Computed values

At the DFT (r2SCAN) level, monoclinic GeSiZr (space group No. 3) (under 8 GPa) (remark: doubtful: the result may have an error that comes from the set-up or the analysis) shows a mean first-shell distance at the Zr site of 2.871 Å.
According to DFT (PBE), Zr4N4SO (space group Cm) has a mean first-shell distance at the Zr site of 2.125 Å.